CaRhSi5 [P4/mmm] by HSE06 → calculated bandgap 0.00 eV